Relaxed structures from a DFT study of an As vacancy near the interface of HfO2 on GaAs(110)

They can include metastable forms and reference structures, such as a clean host or a free molecule. Learned potentials proposed many of the starting structures, and made any amorphous part.

A periodic cell (As47Ga48H4Hf39O78, net moment 1 μB), relaxed in r2SCAN:
216
Lattice="11.3358 0 0 0 12.0234 0 -0.0142 0.5917 27.5038" pbc="T T T"
As 7.037 0.13 0.146
Ga 8.21 2.285 0.138
As 1.251 0.116 0.315
As 6.898 4.388 0.299
Ga 2.842 2.051 0.461
As 1.326 4.041 0.453
Ga 8.701 10.384 0.517
Ga 8.514 6.17 0.647
Ga 2.669 10.17 0.589
As 1.286 8.098 0.733
As 7.346 8.326 0.669
Ga 2.617 6.039 0.814
As 9.81 2.182 2.231
Ga 0.023 0.242 2.422
Ga 5.862 0.204 2.397
Ga 5.666 4.188 2.438
As 4.318 10.256 2.405
As 4.305 2.132 2.454
Ga 11.323 4.082 2.495
As 4.319 6.221 2.512
Ga 5.701 8.252 2.519
As 9.968 6.148 2.583
As 9.952 10.272 2.601
Ga 11.26 8.224 2.729
Ga 8.501 2.128 4.345
As 1.447 0.222 4.447
As 7.082 4.147 4.442
As 1.497 4.153 4.442
Ga 2.961 2.147 4.495
Ga 2.866 6.198 4.507
Ga 8.462 6.158 4.506
As 7.106 8.208 4.512
Ga 2.909 10.273 4.452
Ga 8.448 10.27 4.535
As 1.487 8.235 4.583
As 7.014 0.199 4.665
As 9.941 2.197 6.342
Ga 0.031 4.19 6.408
Ga 0.05 0.232 6.479
As 4.304 2.165 6.545
Ga 5.68 4.181 6.469
As 4.286 6.199 6.504
As 9.925 6.186 6.465
Ga 0.016 8.178 6.54
Ga 5.656 8.235 6.476
As 9.96 10.234 6.479
As 4.293 10.262 6.495
Ga 5.776 0.211 7.026
Ga 8.446 2.068 8.313
As 1.432 4.213 8.4
Ga 2.818 10.169 8.45
As 1.438 0.184 8.497
Ga 2.824 2.217 8.48
As 7.098 4.156 8.458
Ga 2.867 6.189 8.508
Ga 8.525 6.156 8.473
As 1.426 8.163 8.523
As 7.071 8.195 8.493
Ga 8.766 9.902 8.536
Ga 5.691 12.166 9.833
As 9.95 2.189 10.297
As 4.271 2.124 10.433
Ga 0.048 4.181 10.381
Ga 5.623 4.165 10.431
As 4.204 10.231 10.44
As 4.262 6.199 10.528
As 9.923 6.16 10.477
Ga 5.621 8.243 10.49
Ga 0.043 12.242 10.528
Ga 0.075 8.098 10.556
As 10.046 10.159 10.564
As 7.192 12.156 11.95
Ga 8.457 2.218 12.2
As 1.538 4.139 12.329
As 7.026 4.168 12.426
Ga 8.369 6.194 12.372
As 7.022 8.219 12.468
Ga 2.757 10.219 12.479
Ga 8.518 10.153 12.486
Ga 2.944 2.095 12.551
As 1.476 8.111 12.582
As 1.367 12.226 12.634
Ga 2.973 6.122 12.656
Ga 5.705 12.074 13.836
Ga 11.321 4.458 14.141
As 9.973 2.308 14.163
As 9.677 6.219 14.404
Ga 11.164 8.19 14.403
As 4.172 10.231 14.396
As 4.383 2.029 14.522
Ga 5.7 4.15 14.513
Ga 5.642 8.236 14.517
Ga 11.111 12.228 14.617
As 9.78 10.191 14.658
As 4.298 6.167 14.761
H 8.943 2.37 15.272
O 1.135 5.022 15.442
O 6.585 11.713 15.49
H 6.586 8.469 15.739
O 7.022 4.128 15.95
O 0.395 8.019 16.303
O 0.072 0.739 16.504
Hf 4.352 11.967 16.571
Hf 8.328 5.622 16.732
Hf 1.556 6.253 16.814
O 8.66 7.897 17.205
O 9.065 3.828 17.301
Hf 10.237 9.074 17.319
Hf 7.229 11.612 17.313
O 3.073 1.217 17.446
O 5.857 1.197 17.406
O 6.528 6.305 17.428
O 2.728 10.778 17.457
Hf 10.383 2.338 17.642
Hf 6.92 2.873 17.608
O 3.233 7.507 17.616
O 8.527 1.318 17.688
O 2.882 4.933 17.714
O 5.372 10.528 17.688
O 5.086 3.786 17.843
O 8.971 10.665 17.795
Hf 4.633 5.959 18.002
O 0.232 5.553 18.053
Hf 1.288 12.205 18.05
O 1.073 2.479 18.205
Hf 3.202 3.037 18.384
Hf 3.708 9.321 18.446
O 8.713 5.961 18.744
O 0.072 10.431 18.651
Hf 7.42 7.583 18.924
O 10.801 0.944 19.131
O 10.623 7.957 19.052
O 5.278 7.774 19.22
O 7.224 11.801 19.452
Hf 10.543 5.951 19.646
Hf 9.293 11.714 19.582
O 7.151 3.233 19.651
O 10.412 3.476 19.677
O 2.155 9.095 19.847
O 7.697 9.291 19.878
O 1.93 0.686 19.978
O 4.343 2.155 20.034
O 4.914 5.243 19.975
O 2.247 3.759 20.057
O 4.221 10.379 20.184
Hf 0.711 2.421 20.436
Hf 0.16 9.18 20.361
Hf 6.284 10.498 20.639
O 7.247 6.836 20.825
Hf 8.769 3.406 20.928
O 8.912 1.263 20.97
Hf 5.527 3.467 20.965
O 0.666 6.394 21.046
O 10.12 10.619 21.068
Hf 3.488 0.605 21.236
O 9.404 5.297 21.233
Hf 5.256 6.809 21.258
O 3.282 7.077 21.446
Hf 2.258 5.174 21.563
O 5.42 12.116 21.608
O 10.045 8.052 21.682
Hf 3.122 9.175 21.722
O 5.284 8.839 21.873
O 0.154 1.288 22.085
O 0.88 3.705 22.118
O 7.212 4.348 22.117
O 4.103 4.29 22.245
O 1.139 8.932 22.222
O 7.541 10.877 22.331
O 2.886 1.879 22.581
Hf 8.175 6.272 22.58
O 3.058 11.068 22.556
O 5.927 2.325 22.709
Hf 9.194 9.587 22.735
Hf 9.656 0.899 22.859
O 9.312 2.995 22.854
Hf 0.199 7.262 23.067
O 5.865 6.514 23.181
O 7.736 8.282 23.333
O 1.774 5.899 23.387
Hf 6.254 12.282 23.401
O 9.989 6.065 23.623
Hf 0.936 2.426 23.749
O 10.033 11.15 23.797
Hf 5.794 8.656 23.913
O 3.525 8.836 23.944
Hf 4.218 3.051 23.962
Hf 7.595 3.188 24.017
O 7.904 1.142 24.061
O 10.249 8.611 24.186
O 5.539 10.611 24.3
O 4.583 0.962 24.488
O 7.806 5.333 24.484
O 10.703 1.457 24.615
Hf 3.408 11.387 24.554
O 1.714 12.449 24.664
O 2.419 3.223 24.84
O 4.001 5.054 24.794
O 0.175 4.233 24.905
O 5.913 3.539 25.019
Hf 5.814 5.692 25.204
O 0.881 7.29 25.173
Hf 2.026 5.262 25.299
O 0.955 9.886 25.336
Hf 9.806 5.098 25.386
Hf 11.297 11.684 25.403
O 5.68 7.631 25.567
Hf 2.55 8.55 25.674
O 8.803 3.38 25.797
Hf 10.728 8.59 26.092
O 3.415 10.329 26.317
O 3.103 6.78 26.434
O 9.74 6.794 26.574
O 10.005 10.447 26.614
H 3.885 2.632 26.813
H 6.438 8.887 26.972

A periodic cell (As47Ga48H4Hf39O78, net moment 1 μB), relaxed in r2SCAN:
216
Lattice="11.3358 0 0 0 12.0234 0 -0.0142 0.5917 27.5038" pbc="T T T"
As 7.053 0.132 0.043
Ga 8.222 2.286 0.122
As 1.264 0.118 0.305
As 6.913 4.394 0.298
Ga 2.845 2.064 0.443
As 1.337 4.058 0.438
Ga 8.702 10.39 0.506
Ga 8.522 6.184 0.65
Ga 2.671 10.165 0.591
As 1.298 8.094 0.728
As 7.346 8.336 0.669
Ga 2.64 6.044 0.806
As 9.846 2.206 2.171
Ga 5.848 0.212 2.256
Ga 0.041 0.247 2.41
As 4.305 2.147 2.427
Ga 5.668 4.204 2.431
As 4.322 10.266 2.4
Ga 11.327 4.118 2.469
As 4.318 6.234 2.52
Ga 5.709 8.263 2.527
As 9.979 6.182 2.586
As 9.969 10.282 2.579
Ga 11.293 8.254 2.733
Ga 8.543 2.172 4.26
As 1.448 0.236 4.448
As 7.092 0.215 4.42
As 1.473 4.172 4.429
As 7.084 4.165 4.431
Ga 2.941 2.173 4.464
Ga 2.836 6.23 4.501
Ga 8.465 6.179 4.508
As 7.106 8.228 4.521
Ga 2.972 10.327 4.495
Ga 8.499 10.259 4.531
As 1.502 8.294 4.609
As 9.892 2.17 6.314
Ga -0.004 0.195 6.448
Ga 11.331 4.17 6.4
Ga 5.647 4.25 6.449
As 4.301 2.213 6.497
As 9.93 6.193 6.467
As 4.262 6.26 6.484
Ga 5.667 8.281 6.507
As 4.442 10.411 6.529
Ga 11.319 8.226 6.553
As 9.884 10.234 6.552
Ga 6.06 0.465 6.685
Ga 8.112 1.872 8.058
Ga 2.815 2.16 8.435
As 7.07 4.131 8.425
As 1.427 4.18 8.38
Ga 2.85 10.234 8.404
Ga 8.504 6.142 8.459
Ga 2.839 6.188 8.484
As 1.447 8.2 8.508
As 7.099 8.181 8.487
As 1.388 12.198 8.488
Ga 8.425 10.269 8.577
As 9.787 2.083 10.125
Ga 11.283 4.082 10.302
As 4.224 2.136 10.448
Ga 5.632 4.158 10.412
As 9.917 6.129 10.451
As 4.231 6.164 10.511
Ga 0.047 8.102 10.521
Ga 5.649 8.169 10.453
As 4.145 10.123 10.475
As 9.986 10.116 10.511
Ga 5.516 12.106 10.548
Ga 11.291 12.199 10.52
Ga 8.489 2.257 12.155
As 7.288 12.139 12.18
As 1.457 4.102 12.282
As 7.01 4.157 12.423
Ga 8.368 6.176 12.354
As 7.001 8.188 12.469
Ga 8.575 10.056 12.495
Ga 2.68 10.176 12.527
Ga 2.878 2.091 12.589
Ga 2.928 6.079 12.622
As 1.429 8.066 12.574
As 1.319 12.209 12.623
Ga 5.659 12.061 13.926
Ga 11.298 4.442 14.139
As 9.964 2.296 14.15
As 9.654 6.199 14.403
Ga 11.152 8.158 14.42
As 4.135 10.203 14.414
Ga 5.68 4.134 14.517
Ga 5.604 8.197 14.506
As 4.337 2.028 14.551
Ga 11.091 12.208 14.628
As 4.25 6.133 14.735
As 9.774 10.161 14.687
H 8.875 2.375 15.198
O 1.125 4.995 15.43
O 6.502 11.662 15.571
H 6.542 8.419 15.735
O 7.005 4.111 15.951
O 0.389 7.988 16.313
O 0.066 0.722 16.509
Hf 4.354 11.921 16.616
Hf 8.316 5.604 16.732
Hf 1.557 6.223 16.805
O 8.649 7.884 17.209
O 9.062 3.809 17.29
Hf 10.232 9.053 17.329
O 5.848 1.185 17.447
O 6.517 6.287 17.432
Hf 7.228 11.601 17.37
O 3.072 1.187 17.466
O 2.726 10.747 17.48
Hf 10.382 2.325 17.648
Hf 6.915 2.857 17.616
O 3.228 7.479 17.621
O 8.522 1.305 17.685
O 2.88 4.905 17.708
O 5.368 10.504 17.759
O 8.975 10.652 17.815
O 5.083 3.771 17.854
O 0.233 5.529 18.049
Hf 4.627 5.935 18.017
Hf 1.284 12.184 18.06
O 1.072 2.46 18.207
Hf 3.2 3.013 18.388
Hf 3.699 9.284 18.473
O 8.709 5.941 18.741
O 0.072 10.409 18.666
Hf 7.411 7.564 18.928
O 10.8 0.927 19.135
O 10.613 7.935 19.057
O 5.269 7.756 19.23
O 7.235 11.792 19.481
Hf 10.542 5.928 19.64
Hf 9.307 11.694 19.606
O 7.151 3.219 19.655
O 10.409 3.46 19.674
O 2.151 9.061 19.861
O 7.683 9.276 19.874
O 1.926 0.671 19.985
O 4.339 2.138 20.041
O 4.911 5.228 19.981
O 2.246 3.745 20.057
O 4.201 10.361 20.213
Hf 0.711 2.408 20.441
Hf 0.16 9.149 20.371
Hf 6.272 10.477 20.649
O 7.245 6.821 20.828
Hf 8.77 3.395 20.933
O 8.921 1.251 20.978
Hf 5.525 3.45 20.969
O 0.666 6.39 21.039
O 10.127 10.597 21.082
Hf 3.483 0.589 21.246
O 9.407 5.285 21.232
Hf 5.254 6.789 21.273
O 3.283 7.065 21.453
Hf 2.255 5.165 21.561
O 5.417 12.103 21.614
O 10.041 8.037 21.693
Hf 3.122 9.162 21.742
O 5.289 8.822 21.879
O 0.158 1.279 22.091
O 0.876 3.698 22.115
O 7.214 4.339 22.119
O 4.105 4.285 22.245
O 1.137 8.921 22.233
O 7.534 10.856 22.337
O 2.887 1.873 22.584
Hf 8.18 6.265 22.583
O 3.052 11.058 22.573
O 5.926 2.316 22.709
Hf 9.197 9.577 22.747
Hf 9.661 0.894 22.871
O 9.318 2.99 22.856
Hf 0.2 7.251 23.074
O 5.869 6.505 23.19
O 7.742 8.268 23.34
O 1.772 5.888 23.384
Hf 6.255 12.273 23.405
O 9.992 6.054 23.624
Hf 0.936 2.425 23.753
O 10.031 11.144 23.806
Hf 5.801 8.65 23.919
O 3.534 8.815 23.944
Hf 4.222 3.048 23.966
Hf 7.598 3.185 24.018
O 7.906 1.137 24.056
O 10.256 8.603 24.193
O 5.535 10.604 24.303
O 4.587 0.96 24.493
O 7.81 5.33 24.485
O 10.705 1.453 24.621
Hf 3.408 11.391 24.565
O 1.716 12.454 24.669
O 2.421 3.222 24.837
O 4.008 5.048 24.794
O 0.178 4.228 24.906
O 5.919 3.534 25.022
Hf 5.821 5.687 25.212
O 0.89 7.284 25.174
Hf 2.034 5.261 25.299
O 0.965 9.886 25.333
Hf 9.813 5.096 25.39
Hf 11.303 11.68 25.409
O 5.695 7.627 25.573
Hf 2.559 8.547 25.677
O 8.812 3.377 25.787
Hf 10.737 8.587 26.099
O 3.426 10.324 26.318
O 3.123 6.78 26.426
O 9.747 6.796 26.576
O 10.015 10.442 26.614
H 3.888 2.64 26.794
H 6.431 8.902 26.976

A periodic cell (As47Ga48H4Hf39O78, charge +1), relaxed in r2SCAN:
216
Lattice="11.3358 0 0 0 12.0234 0 -0.0142 0.5917 27.5038" pbc="T T T"
As 7.038 0.109 0.009
Ga 8.188 2.276 0.106
As 1.229 0.105 0.313
As 6.878 4.373 0.292
Ga 2.809 2.044 0.436
As 1.302 4.031 0.44
Ga 8.679 10.361 0.484
Ga 8.492 6.156 0.631
Ga 2.632 10.148 0.569
As 1.27 8.076 0.726
As 7.316 8.308 0.66
Ga 2.6 6.023 0.801
Ga 5.806 0.183 2.188
As 9.794 2.171 2.225
Ga -0.001 0.231 2.41
As 4.278 2.122 2.423
Ga 5.648 4.174 2.418
As 4.285 10.232 2.375
Ga 11.298 4.072 2.468
As 4.283 6.19 2.522
Ga 5.668 8.222 2.5
As 9.946 6.131 2.566
As 9.944 10.248 2.567
Ga 11.239 8.197 2.701
As 7.097 0.169 4.349
Ga 2.887 2.158 4.436
Ga 8.529 2.17 4.353
As 7.069 4.143 4.428
Ga 2.838 10.237 4.395
As 1.402 0.211 4.45
As 1.408 4.127 4.459
Ga 8.476 6.136 4.507
Ga 2.828 6.16 4.516
As 7.092 8.17 4.485
Ga 8.471 10.185 4.505
As 1.449 8.2 4.569
Ga 5.465 0.205 6.112
As 4.242 10.182 6.45
Ga -0.001 0.227 6.486
As 9.774 2.112 6.484
As 4.242 2.224 6.499
Ga 11.285 4.101 6.463
Ga 5.707 4.197 6.464
As 4.268 6.185 6.504
As 9.933 6.162 6.477
Ga 5.69 8.188 6.464
As 9.941 10.213 6.482
Ga 0.025 8.17 6.558
As 1.447 4.184 8.397
As 1.411 0.185 8.502
Ga 8.172 1.866 8.525
Ga 2.838 2.171 8.519
As 7.076 4.129 8.48
Ga 8.537 6.115 8.481
Ga 2.864 6.191 8.52
As 1.468 8.201 8.528
As 7.082 8.158 8.49
Ga 2.859 10.237 8.495
Ga 8.764 9.883 8.553
Ga 5.993 0.357 10.088
As 9.917 2.172 10.321
Ga 0.041 4.166 10.369
As 4.365 10.375 10.399
As 4.313 2.168 10.459
Ga 5.622 4.236 10.453
As 9.942 6.162 10.475
As 4.26 6.259 10.537
Ga 5.644 8.29 10.486
Ga 0.095 8.107 10.554
As 10.046 10.159 10.572
Ga 0.034 12.247 10.556
As 7.308 12.208 12.18
Ga 8.529 2.291 12.298
As 1.549 4.16 12.312
As 7.042 4.202 12.441
Ga 8.396 6.219 12.386
Ga 2.822 10.266 12.441
As 7.039 8.238 12.468
Ga 8.564 10.138 12.534
Ga 2.956 2.123 12.574
As 1.509 8.158 12.564
As 1.393 12.243 12.63
Ga 2.979 6.151 12.663
Ga 5.681 12.105 13.907
Ga 0.031 4.509 14.148
As 10.059 2.358 14.221
As 9.71 6.252 14.409
Ga 11.208 8.223 14.415
As 4.171 10.237 14.4
Ga 5.712 4.179 14.526
Ga 5.658 8.254 14.518
As 4.37 2.072 14.555
Ga 11.146 12.24 14.633
As 9.813 10.209 14.679
As 4.31 6.192 14.757
H 9.029 2.41 15.332
O 1.208 5.095 15.406
O 6.527 11.708 15.559
H 6.608 8.486 15.734
O 7.036 4.145 15.95
O 0.417 8.046 16.312
O 0.088 0.731 16.512
Hf 4.371 11.959 16.608
Hf 8.34 5.64 16.742
Hf 1.568 6.279 16.834
O 8.67 7.903 17.21
O 9.062 3.84 17.319
Hf 10.248 9.078 17.336
O 5.857 1.212 17.448
O 6.536 6.316 17.43
Hf 7.24 11.632 17.361
O 3.084 1.215 17.462
O 2.736 10.775 17.47
Hf 10.389 2.351 17.649
Hf 6.927 2.888 17.615
O 3.241 7.512 17.626
O 8.532 1.329 17.681
O 2.885 4.943 17.725
O 5.377 10.532 17.744
O 5.092 3.801 17.842
O 8.98 10.669 17.804
O 0.211 5.543 18.021
Hf 4.641 5.961 18.012
Hf 1.299 12.209 18.059
O 1.082 2.482 18.204
Hf 3.209 3.042 18.386
Hf 3.71 9.321 18.468
O 0.066 10.438 18.677
O 8.716 5.971 18.752
Hf 7.424 7.591 18.933
O 10.809 0.952 19.132
O 10.643 7.949 19.052
O 5.282 7.779 19.231
O 7.249 11.807 19.477
Hf 10.551 5.937 19.639
Hf 9.324 11.706 19.597
O 7.156 3.237 19.655
O 10.421 3.48 19.677
O 2.156 9.09 19.859
O 7.707 9.295 19.89
O 1.932 0.687 19.987
O 4.343 2.156 20.039
O 4.917 5.243 19.981
O 2.25 3.76 20.057
O 4.212 10.386 20.208
Hf 0.719 2.42 20.442
Hf 0.165 9.17 20.374
Hf 6.284 10.5 20.645
O 7.25 6.836 20.829
Hf 8.777 3.404 20.93
O 8.929 1.262 20.972
Hf 5.53 3.465 20.967
O 0.67 6.391 21.04
O 10.13 10.616 21.087
Hf 3.493 0.599 21.241
O 9.408 5.295 21.23
Hf 5.258 6.811 21.261
O 3.286 7.076 21.45
Hf 2.266 5.172 21.561
O 5.427 12.118 21.616
O 10.045 8.047 21.682
Hf 3.124 9.174 21.735
O 5.288 8.84 21.879
O 0.158 1.287 22.091
O 0.888 3.704 22.12
O 7.216 4.345 22.118
O 4.105 4.285 22.247
O 1.14 8.926 22.234
O 7.536 10.867 22.343
O 2.889 1.872 22.588
Hf 8.178 6.267 22.579
O 3.058 11.067 22.57
O 5.931 2.324 22.714
Hf 9.191 9.582 22.736
Hf 9.659 0.898 22.864
O 9.316 2.995 22.859
Hf 0.197 7.253 23.061
O 5.865 6.51 23.183
O 7.738 8.273 23.339
O 1.776 5.898 23.385
Hf 6.256 12.277 23.411
O 9.99 6.056 23.621
Hf 0.938 2.422 23.751
O 10.028 11.144 23.803
Hf 5.801 8.656 23.915
O 3.527 8.825 23.944
Hf 4.217 3.046 23.962
Hf 7.587 3.187 24.006
O 7.907 1.142 24.06
O 10.247 8.603 24.183
O 5.536 10.607 24.312
O 4.585 0.961 24.496
O 7.807 5.326 24.484
O 10.705 1.452 24.619
Hf 3.409 11.389 24.56
O 1.711 12.44 24.678
O 2.42 3.216 24.846
O 3.997 5.051 24.788
O 0.176 4.224 24.899
O 5.912 3.537 25.022
Hf 5.81 5.69 25.189
O 0.873 7.277 25.174
Hf 2.023 5.255 25.288
O 0.948 9.873 25.343
Hf 9.808 5.09 25.38
Hf 11.29 11.674 25.398
O 5.676 7.627 25.567
Hf 2.546 8.539 25.662
O 8.804 3.376 25.801
Hf 10.72 8.575 26.084
O 3.404 10.315 26.32
O 3.098 6.772 26.436
O 9.725 6.783 26.575
O 9.991 10.43 26.61
H 3.869 2.609 26.807
H 6.404 8.861 26.965

A periodic cell (As47Ga48H4Hf39O78, charge +1), relaxed in r2SCAN:
216
Lattice="11.3358 0 0 0 12.0234 0 -0.0142 0.5917 27.5038" pbc="T T T"
As 7.029 0.121 0.137
Ga 8.191 2.28 0.12
As 1.245 0.112 0.316
As 6.889 4.384 0.296
Ga 2.833 2.044 0.455
As 1.321 4.032 0.455
Ga 8.694 10.374 0.505
Ga 8.508 6.163 0.64
Ga 2.658 10.163 0.582
As 1.279 8.093 0.734
As 7.338 8.318 0.664
Ga 2.606 6.035 0.809
As 9.801 2.172 2.228
Ga 0.012 0.232 2.413
Ga 5.848 0.195 2.373
As 4.298 2.124 2.449
Ga 5.652 4.183 2.42
As 4.31 10.248 2.4
Ga 11.311 4.074 2.482
As 4.31 6.215 2.509
Ga 5.695 8.244 2.509
As 9.965 6.141 2.576
As 9.946 10.262 2.592
Ga 11.254 8.216 2.721
Ga 8.464 2.128 4.314
As 1.436 0.215 4.443
As 1.496 4.147 4.426
As 7.078 4.153 4.425
Ga 2.899 10.264 4.435
Ga 2.953 2.137 4.484
Ga 2.862 6.195 4.499
Ga 8.466 6.159 4.494
As 7.104 8.201 4.502
Ga 8.448 10.257 4.52
As 7.011 0.183 4.646
As 1.481 8.229 4.577
As 9.968 2.179 6.295
Ga 0.059 4.209 6.397
Ga 5.665 4.161 6.422
Ga 0.07 0.191 6.49
As 4.297 2.146 6.533
As 4.283 6.185 6.498
As 9.93 6.186 6.458
Ga 0.026 8.179 6.538
Ga 5.66 8.216 6.46
As 4.279 10.234 6.483
As 9.95 10.225 6.476
Ga 5.752 0.17 6.944
Ga 8.782 2.557 8.344
As 1.442 4.209 8.4
Ga 2.839 2.217 8.48
As 7.049 4.217 8.456
Ga 2.874 6.19 8.506
Ga 8.546 6.192 8.473
As 1.431 8.161 8.524
As 7.063 8.184 8.488
Ga 8.777 9.866 8.536
Ga 2.831 10.158 8.452
As 1.458 12.203 8.496
Ga 5.74 12.164 9.837
As 4.286 2.106 10.429
As 10.001 2.193 10.38
Ga 0.089 4.22 10.401
As 4.231 10.241 10.428
Ga 5.61 4.157 10.479
As 4.264 6.201 10.525
As 9.929 6.169 10.482
Ga 5.63 8.24 10.497
Ga 0.077 12.202 10.521
Ga 0.088 8.104 10.561
As 10.041 10.155 10.565
As 7.205 12.16 11.965
Ga 8.436 2.229 12.243
As 1.559 4.144 12.343
As 7.029 4.186 12.445
Ga 8.379 6.208 12.384
As 7.029 8.227 12.47
Ga 2.773 10.229 12.479
Ga 8.529 10.157 12.503
Ga 2.956 2.087 12.552
As 1.487 8.123 12.582
As 1.37 12.228 12.636
Ga 2.981 6.135 12.66
Ga 5.711 12.08 13.849
Ga -0.006 4.469 14.148
As 9.984 2.317 14.168
As 9.687 6.226 14.407
Ga 11.175 8.197 14.411
As 4.182 10.235 14.394
As 4.384 2.033 14.523
Ga 5.692 4.158 14.533
Ga 5.646 8.239 14.52
Ga 11.107 12.231 14.633
As 9.784 10.193 14.659
As 4.296 6.177 14.756
H 8.958 2.391 15.279
O 1.152 5.039 15.433
O 6.596 11.714 15.49
H 6.598 8.468 15.734
O 7.019 4.132 15.95
O 0.395 8.027 16.302
O 0.069 0.742 16.504
Hf 4.347 11.966 16.583
Hf 8.325 5.631 16.741
Hf 1.553 6.257 16.825
O 8.658 7.893 17.205
O 9.057 3.831 17.304
Hf 10.235 9.072 17.331
Hf 7.229 11.617 17.319
O 3.067 1.219 17.446
O 5.85 1.199 17.405
O 6.522 6.307 17.429
O 2.726 10.779 17.459
Hf 6.916 2.874 17.612
O 3.23 7.505 17.619
O 8.522 1.322 17.687
Hf 10.377 2.345 17.658
O 2.878 4.934 17.717
O 5.368 10.529 17.688
O 5.081 3.789 17.842
O 8.97 10.665 17.793
O 0.216 5.549 18.044
Hf 4.63 5.957 18.015
Hf 1.282 12.205 18.055
O 1.069 2.477 18.208
Hf 3.196 3.037 18.387
Hf 3.703 9.319 18.452
O 8.706 5.963 18.749
O 0.068 10.429 18.655
Hf 7.414 7.587 18.931
O 10.796 0.94 19.134
O 10.623 7.955 19.053
O 5.274 7.776 19.224
O 7.221 11.8 19.453
Hf 10.539 5.948 19.648
Hf 9.29 11.71 19.589
O 7.146 3.232 19.652
O 10.407 3.472 19.677
O 2.152 9.094 19.85
O 7.699 9.294 19.881
O 1.926 0.685 19.979
O 4.337 2.154 20.034
O 4.91 5.242 19.979
O 2.241 3.759 20.058
O 4.217 10.38 20.187
Hf 0.709 2.418 20.443
Hf 0.158 9.177 20.366
Hf 6.279 10.499 20.643
O 7.242 6.837 20.828
Hf 8.764 3.404 20.931
O 8.909 1.261 20.972
Hf 5.522 3.465 20.967
O 0.663 6.393 21.045
O 10.118 10.617 21.072
Hf 3.485 0.603 21.238
O 9.401 5.294 21.233
Hf 5.251 6.808 21.264
O 3.278 7.076 21.448
Hf 2.254 5.172 21.564
O 5.418 12.117 21.61
O 10.042 8.049 21.682
Hf 3.119 9.174 21.725
O 5.281 8.839 21.876
O 0.149 1.286 22.09
O 0.877 3.704 22.121
O 7.207 4.348 22.117
O 4.099 4.289 22.246
O 1.135 8.93 22.226
O 7.536 10.875 22.334
O 2.882 1.877 22.583
Hf 8.172 6.27 22.581
O 3.055 11.067 22.56
O 5.924 2.324 22.712
Hf 9.189 9.585 22.734
Hf 9.65 0.898 22.863
O 9.306 2.994 22.857
Hf 0.194 7.259 23.065
O 5.86 6.513 23.185
O 7.733 8.278 23.335
O 1.768 5.898 23.388
Hf 6.25 12.28 23.404
O 9.985 6.062 23.623
Hf 0.931 2.423 23.752
O 10.029 11.147 23.799
Hf 5.793 8.658 23.915
O 3.522 8.833 23.944
Hf 4.212 3.049 23.963
Hf 7.583 3.187 24.013
O 7.898 1.141 24.065
O 10.244 8.608 24.186
O 5.534 10.611 24.305
O 4.579 0.962 24.492
O 7.802 5.329 24.484
O 10.698 1.455 24.619
Hf 3.405 11.388 24.556
O 1.708 12.445 24.67
O 2.415 3.219 24.846
O 3.993 5.054 24.791
O 0.17 4.23 24.908
O 5.906 3.539 25.023
Hf 5.806 5.692 25.197
O 0.874 7.286 25.176
Hf 2.02 5.259 25.295
O 0.949 9.88 25.341
Hf 9.801 5.094 25.383
Hf 11.29 11.679 25.399
O 5.673 7.631 25.569
Hf 2.547 8.546 25.669
O 8.796 3.376 25.802
Hf 10.723 8.585 26.088
O 3.408 10.324 26.32
O 3.096 6.777 26.438
O 9.734 6.787 26.576
O 9.997 10.443 26.615
H 3.885 2.625 26.817
H 6.428 8.87 26.968
